At the transition-state theory on ωB97M-V//r2SCAN+rVV10 level, SiH2I2 adsorbed on a-SiO2 slab with 4.1 surface OH per nm² (in-plane cell area 1.45 nm²) (remark: not checked against measurements; one patch of a glass that a learned potential made; the slab has a lower form) shows a molecular desorption activation energy from the local Arrhenius slope at 250 °C of 0.64 eV, a log10 of the rate coefficient for molecular desorption in s⁻¹ at 150 °C of 9.1, a log10 of the rate coefficient for molecular desorption in s⁻¹ at 250 °C of 10.6, a log10 of the rate coefficient for molecular desorption in s⁻¹ at 350 °C of 11.5 and a log10 of the rate coefficient for molecular desorption in s⁻¹ at 450 °C of 12.2.
At the transition-state theory on r2SCAN+rVV10 level, MoCl5 adsorbed on a full inhibitor layer of ethanol (bound by EtOH + OH* → C2H5O* + H2O; 5.9 per nm²), less one molecule per cell, on amorphous HfO2 with 6.7 OH per nm² (1.19 nm² cell) (remark: not checked against measurements; its electronic state is in doubt; one patch of a glass that a learned potential made; the adsorbed precursor has a lower state, perhaps behind a barrier; with estimated vibrations) shows a molecular desorption activation energy from the local Arrhenius slope at 400 °C of 0.55 eV, a log10 of the pre-exponential factor for molecular desorption in s⁻¹ at 400 °C of 16.5, a log10 of the rate coefficient for molecular desorption in s⁻¹ at 250 °C of 11.2, a log10 of the rate coefficient for molecular desorption in s⁻¹ at 400 °C of 12.4 and a log10 of the rate coefficient for molecular desorption in s⁻¹ at 550 °C of 13.2.